First-principles data

[HISS] intermetallic MgPd2 (space group Pnma), (001) surface, 12.2 Å slab (remark: doubtful): DOS within ~0.2 eV of E_F = 0.235 states/eV per atom
[r²SCAN+D3(BJ)] SiTaTe (space group P4/nmm): DOS within ~0.2 eV of E_F = 0.389 states/eV per atom
[HSE06 hybrid DFT] Sc2VC2 (scandium vanadium carbide) (space group C2/c), (110) surface, 9.1 Å slab: DOS within ~0.2 eV of E_F = 0.457 states/eV per atom
[rev-vdW-DF2] intermetallic Zr2Rh2Au (space group P4/mbm), (100) surface, 11.0 Å slab (remark: doubtful: it includes the strain energy of another functional's geometry): specific surface energy = 2.0 J/m^2